Sb2TeS5 (Cmcm)
functional: r2SCAN+rVV10
electron mass parallel to the a-axis: 0.050 m0
conduction-band effective mass along c: 0.72 m0
effective electron mass in the b direction: 8.8 m0

Cs4H2BrCl (P2/m)
functional: r2SCAN+rVV10
effective electron mass in the b direction: 0.53 m0
electron mass parallel to the a-axis: 0.53 m0
electron effective mass perpendicular to the ab plane: 0.59 m0

C13H16O3Si (Cc)
functional: r2SCAN+rVV10
effective electron mass in the b direction: 9.6 m0
m_e* (11° from [100]): 50 m0

C10H8N2S2 (P21/c)
functional: r2SCAN+rVV10
m_e* (13° from [100]): 1.1 m0
effective electron mass in the b direction: 2.5 m0
electron effective mass m_e* at 13° from the (001) normal: 5.6 m0

MgGa2Se2S2 (R-3m)
functional: r2SCAN+rVV10
ab-plane effective electron mass: 0.15 m0
conduction-band effective mass along c: 0.33 m0

Ce6CdSi2S14 (P3)
functional: DFT (r2SCAN)
ab-plane effective electron mass: 39 m0
conduction-band effective mass along c: 18 m0

arsenopyrite-type RuSbTe (P21/c)
functional: DFT (r2SCAN)
m_e* (7° from [100]): 1.8 m0
effective electron mass in the b direction: 2.5 m0
electron effective mass m_e* at 7° from the (001) normal: 2.6 m0

Ni2In-type calcium fluoride
functional: DFT (r2SCAN)
ab-plane effective electron mass: 0.89 m0
conduction-band effective mass along c: 0.42 m0

Cs2PbF4 (I4/mmm)
functional: DFT (r2SCAN)
ab-plane effective electron mass: 0.46 m0
conduction-band effective mass along c: 1.1 m0

NaY3SiS7 (P63)
functional: DFT (r2SCAN)
ab-plane effective electron mass: 1.3 m0
conduction-band effective mass along c: 0.70 m0

Ni(BF4)F (C2/c)
functional: r2SCAN+U
effective electron mass in the b direction: 41 m0
electron mass parallel to the a-axis: 43 m0

Ba4FePu3O12 (P-1)
functional: r2SCAN+U
electron effective mass at 16° from the b axis: 13 m0
effective mass of electrons at an angle of 21° to [011]: 28 m0
conduction-band effective mass 8° off the bc-plane normal: 49 m0

CuP2Se (Pbca)
functional: r2SCAN+rVV10
electron mass parallel to the a-axis: 0.48 m0
conduction-band effective mass along c: 0.71 m0
effective electron mass in the b direction: 0.82 m0

KNi(SO4)2 (P-3)
functional: r2SCAN+U
ab-plane effective electron mass: 7.3 m0
conduction-band effective mass along c: 6.0 m0

SrAu2F8 (I422)
functional: DFT (r2SCAN)
ab-plane effective electron mass: 6.1 m0
conduction-band effective mass along c: 1.9 m0

Li2AmBr6 (P-31m)
functional: r2SCAN+rVV10
ab-plane effective electron mass: 7.6 m0
conduction-band effective mass along c: 4.2 m0

LiScCr2O8 (I-4m2)
functional: DFT (r2SCAN)
ab-plane effective electron mass: 1.1 m0
conduction-band effective mass along c: 1.1 m0

SrAl2O4 (Pnma)
functional: DFT (r2SCAN)
effective electron mass in the b direction: 0.31 m0
conduction-band effective mass along c: 1.5 m0
electron mass parallel to the a-axis: 2.0 m0

KScO2 (P63/mmc)
functional: DFT (r2SCAN)
ab-plane effective electron mass: 0.89 m0
conduction-band effective mass along c: 0.95 m0

Ca2Cd3O5 (C2/m)
functional: DFT (r2SCAN)
effective mass of electrons at an angle of 18° to [10−1]: 0.25 m0
effective mass of electrons at an angle of 18° to [101]: 0.28 m0
effective electron mass in the b direction: 0.30 m0

Zr11VO24 (P1)
functional: r2SCAN+U
effective mass of electrons (13° from the normal to the a–c plane): 10 m0

C4H10N8NiS2 (C2/c)
functional: r2SCAN+rVV10
effective mass of electrons at an angle of 5° to [10−1]: 2.4 m0
effective electron mass in the b direction: 18 m0
effective mass of electrons at an angle of 24° to [101]: 28 m0

AgPdIO6 (P-31c)
functional: DFT (r2SCAN)
ab-plane effective electron mass: 1.3 m0
conduction-band effective mass along c: 1.5 m0

K2Ca2NpO6 (C2/m)
functional: DFT (r2SCAN)
electron mass parallel to the a-axis: 16 m0
effective electron mass in the b direction: 22 m0